1. Ge(100)(2×1)-Br, one Br atop each dimer atom, etch step (*Ge)2(*GeBr)GeBr → the surface without it + GeBr2(g) (GeBr2 leaving, with its neighbour's Br), simulation cell with a 1.28 nm² cross-section parallel to the surface: transition-state theory on r2SCAN+rVV10 (remark: this method missed its lab check on barriers; for the first to leave a perfect terrace; the products lie above the transition state) log10 of the first-order rate constant k (s⁻¹) for crossing the barrier at 25 °C -36.9, log10 of the first-order rate constant k (s⁻¹) for crossing the barrier at 250 °C -14.6, log10 of the first-order rate constant k (s⁻¹) for crossing the barrier at 600 °C -2.7
2. clean GaN(0001) with a 2×2 Ga-adatom reconstruction, reaction GaCl3(g) → GaCl2* + Cl* (dissociative adsorption; GaCl2 goes to the Ga adatom and Cl to the Ga rest atom) at an adatom and the nearest rest atom (bare Ga and bare Ga), cell cross-section 1.05 nm² parallel to the surface: transition-state theory on rev-vdW-DF2//r2SCAN+rVV10 (remark: r2SCAN+rVV10 missed its lab check on barriers; the saddle may be that of another motion) log10 k_ads→TS (k in s⁻¹) at 700 °C 10.5, log10 k_ads→TS (k in s⁻¹) at 900 °C 10.8, log10 k_ads→TS (k in s⁻¹) at 1100 °C 11.1
3. β-Si3N4(0001) with 6.0 NH2 and 6.0 NH per nm², etch step (*N)2(*NH)TiF + HF(g) + H2O(g) → (*N)2TiF2···*NH2 + H2O(g) (HF adding across the Ti-N back bond (to *NH), with H2O as the proton's relay; Ti in place of the reacting Si atom), 1.50 nm² cell: transition-state theory on rev-vdW-DF2//r2SCAN+rVV10 (remark: r2SCAN+rVV10 missed its lab check on barriers; a lower path may exist) log10 of the elementary-step rate constant in s⁻¹ from the adsorbed state at T = 25 °C -0.3, log10 of the elementary-step rate constant in s⁻¹ from the adsorbed state at T = 250 °C 5.1, log10 of the elementary-step rate constant in s⁻¹ from the adsorbed state at T = 600 °C 8.1
4. six-coordinate site of α-AlF3(01-12), ligand transfer F* + AlCl(CH3)2 → Cl* + AlF(CH3)2, which hands Cl to a top Al atom (originally bonded to 6 F), simulation cell with a 1.92 nm² cross-section parallel to the surface: transition-state theory on ωB97M-V//r2SCAN+rVV10 (remark: r2SCAN+rVV10 missed its lab check on barriers; a higher saddle may lie on the way; a lower path may exist; the products lie above the transition state) log10 k_ads→TS (s⁻¹) at 150 °C, adsorbed state as reactant -2.3, log10 k_ads→TS (s⁻¹) at 250 °C, adsorbed state as reactant 0.5, log10 k_ads→TS (s⁻¹) at 350 °C, adsorbed state as reactant 2.4
5. α-cristobalite SiO2(101) with single silanols (one OH per surface Si) at 4.9 per nm², reaction O-Zr(C5H5)(NMe2)2* + H2O + H2O → O-Zr(C5H5)(NMe2)(OH)* + HNMe2 + H2O (co-reactant's ligand exchange; following O-H* + ZrCp(NMe2)3 → O-Zr(C5H5)(NMe2)2* + HNMe2; the grafted Zr is bonded to one O of the surface), cell cross-section 1.63 nm² parallel to the surface: transition-state theory on ωB97M-V//r2SCAN+rVV10 with a CCSD(T) cluster correction (remark: r2SCAN+rVV10 missed its lab check on barriers; a higher saddle may lie on the way; the products lie above the transition state) log10 k_ads→TS (k in s⁻¹) at 100 °C 5.2, log10 k_ads→TS (k in s⁻¹) at 200 °C 6.9, log10 k_ads→TS (k in s⁻¹) at 300 °C 8.0, log10 k_ads→TS (k in s⁻¹) at 400 °C 8.8
6. (001)-oriented silicon with a chemisorbed hydrogen adlayer (2×1 reconstruction), reaction GeH3SiH3(g) + H* → GeH3* + SiH4(g) (exchange with a surface group; the molecule's Ge atom gives one of its own H atoms to the leaving group, and takes the surface's) at a surface Ge atom next to Ge, calculated in a cell of 2.36 square nanometers: transition-state theory on HSE06-D3(BJ)//r2SCAN+rVV10 with a ωB97M-V cluster correction (remark: not checked against measurements) log10 surface reaction rate constant (s⁻¹, from the adsorbed state, 800 °C) 5.6, log10 surface reaction rate constant (s⁻¹, from the adsorbed state, 1000 °C) 6.9
7. TiN(111), with a full layer of NH in the places of the next N, reaction N-H* + Hf(NMe2)4 → N-Hf(NMe2)3* + HNMe2 (first ligand exchange), cell cross-section 0.93 nm² parallel to the surface: transition-state theory on r2SCAN+rVV10 (remark: this method missed its lab check on barriers; crowded by its periodic images) log10 k_ads→TS (k in s⁻¹) at 100 °C 5.0, log10 k_ads→TS (k in s⁻¹) at 200 °C 6.7, log10 k_ads→TS (k in s⁻¹) at 300 °C 7.7, log10 k_ads→TS (k in s⁻¹) at 400 °C 8.5
8. otherwise clean Si0.75Ge0.25(001)(2×1), reaction H* + H* → H2(g) (recombinative desorption) at neighbouring atoms of two dimers in one row (Si-H and Si-H), cell cross-section 2.41 nm² parallel to the surface: transition-state theory on HSE06-D3(BJ)//r2SCAN+rVV10 (remark: r2SCAN+rVV10 missed its lab check on barriers; one random arrangement of the alloy) base-10 logarithm of the barrier-crossing rate constant in s⁻¹ at 400 °C -0.7, base-10 logarithm of the barrier-crossing rate constant in s⁻¹ at 600 °C 2.6, base-10 logarithm of the barrier-crossing rate constant in s⁻¹ at 800 °C 4.6, base-10 logarithm of the barrier-crossing rate constant in s⁻¹ at 1000 °C 6.0
9. otherwise clean Si(001)-2×1, reaction H* + H* → H2(g) (recombinative desorption) at the two atoms of one dimer (Si-H and Si-H), 2.36 nm² cell: transition-state theory on HSE06-D3(BJ)//r2SCAN+rVV10 (remark: r2SCAN+rVV10 missed its lab check on barriers) base-10 logarithm of the barrier-crossing rate constant in s⁻¹ at 400 °C -4.2, base-10 logarithm of the barrier-crossing rate constant in s⁻¹ at 600 °C -0.2, base-10 logarithm of the barrier-crossing rate constant in s⁻¹ at 800 °C 2.4, base-10 logarithm of the barrier-crossing rate constant in s⁻¹ at 1000 °C 4.2
10. Au(111) with 3.4 Cl per nm² on its terrace, etch step *AuCl + *Cl → AuCl2(g) (the Au is an adatom, and takes Cl from the terrace), 1.16 nm² cell: transition-state theory on RPBE//r2SCAN+rVV10 (remark: not checked against measurements; the products lie above the transition state; the saddle may be that of another motion) log10 of the first-order rate constant k (s⁻¹) for crossing the barrier at 25 °C 11.2, log10 of the first-order rate constant k (s⁻¹) for crossing the barrier at 250 °C 11.7, log10 of the first-order rate constant k (s⁻¹) for crossing the barrier at 600 °C 12.0
11. uncovered monoclinic ZrO2 (-111), ligand transfer O* + NbCl5 → O-NbCl4* + Cl*, which hands Cl to a top Zr atom (originally bonded to 6 O), simulation cell with a 1.33 nm² cross-section parallel to the surface: transition-state theory on ωB97M-V//r2SCAN+rVV10 (remark: not checked against measurements; a higher saddle may lie on the way) log10 k_ads→TS (s⁻¹) at 150 °C, adsorbed state as reactant 7.7, log10 k_ads→TS (s⁻¹) at 250 °C, adsorbed state as reactant 8.6, log10 k_ads→TS (s⁻¹) at 350 °C, adsorbed state as reactant 9.2
12. In0.25Ga0.75N(0001) surface with spectator H adatoms away from the reaction site, reaction NH2* + H* → NH3(g) (recombinative desorption) at two neighbouring top atoms (Ga-NH2 and Ga-H), θ_H = 0.75 ML, cell area 1.11 nm²: transition-state theory on rev-vdW-DF2//r2SCAN+rVV10 (remark: r2SCAN+rVV10 missed its lab check on barriers; one random arrangement of the alloy; the products lie above the transition state) base-10 logarithm of the barrier-crossing rate constant in s⁻¹ at 700 °C 7.1, base-10 logarithm of the barrier-crossing rate constant in s⁻¹ at 900 °C 8.2, base-10 logarithm of the barrier-crossing rate constant in s⁻¹ at 1100 °C 8.9
13. bare hexagonal La2O3(0001), reaction HfCl4 → HfCl3* + Cl* (dissociative adsorption), cell cross-section 1.20 nm² parallel to the surface: transition-state theory on rev-vdW-DF2//r2SCAN+rVV10 (remark: r2SCAN+rVV10 missed its lab check on barriers; a lower path may exist; the saddle may be that of another motion) log10 k_ads→TS (k in s⁻¹) at 100 °C 4.3, log10 k_ads→TS (k in s⁻¹) at 200 °C 6.0, log10 k_ads→TS (k in s⁻¹) at 300 °C 7.1, log10 k_ads→TS (k in s⁻¹) at 400 °C 7.9
14. hydroxylated β-Ga2O3(010) with 5.8 terminal and 5.8 bridging OH/nm², reaction O-H* + (O)2GaMe* → (O)3Ga* + CH4 (later ligand exchange; following O-H* + GaMe3 → O-GaMe2* + CH4 and then O-H* + O-GaMe2* → (O)2GaMe* + CH4; the grafted Ga is bonded to two O and two OH of the surface), cell cross-section 1.37 nm² parallel to the surface: transition-state theory on HSE06-D3(BJ)//r2SCAN+rVV10 (remark: r2SCAN+rVV10 missed its lab check on barriers) base-10 logarithm of the barrier-crossing rate constant in s⁻¹ at 100 °C -7.4, base-10 logarithm of the barrier-crossing rate constant in s⁻¹ at 200 °C -3.2, base-10 logarithm of the barrier-crossing rate constant in s⁻¹ at 300 °C -0.4, base-10 logarithm of the barrier-crossing rate constant in s⁻¹ at 400 °C 1.5
15. m-HfO2(-111) surface with mixed hydroxylation, 2.3 bridging and 2.3 terminal OH per nm², reaction Ru(chd)(CO)3 → Ru(chd)(CO)2* + CO (neutral ligand's displacement; chd = 1,3-cyclohexadiene), cell cross-section 1.31 nm² parallel to the surface: transition-state theory on HSE06-D3(BJ)//r2SCAN+rVV10 (remark: not checked against measurements) log10 k_ads→TS (k in s⁻¹) at 100 °C -4.5, log10 k_ads→TS (k in s⁻¹) at 200 °C -0.6, log10 k_ads→TS (k in s⁻¹) at 300 °C 1.9, log10 k_ads→TS (k in s⁻¹) at 400 °C 3.7
16. bare surface of amorphous InGaZnO4, reaction HfCl3* → HfCl2* + Cl* (further dissociation; following HfCl4 → HfCl3* + Cl*; the grafted Hf is bonded to three O of the surface), calculated in a cell of 1.16 square nanometers: transition-state theory on RPBE//r2SCAN+rVV10 (remark: not checked against measurements; one patch of a glass that a learned potential made; other bonds change too) common logarithm of the barrier-crossing rate coefficient in s⁻¹ at 100 °C 8.7, common logarithm of the barrier-crossing rate coefficient in s⁻¹ at 200 °C 9.3, common logarithm of the barrier-crossing rate coefficient in s⁻¹ at 300 °C 9.8, common logarithm of the barrier-crossing rate coefficient in s⁻¹ at 400 °C 10.1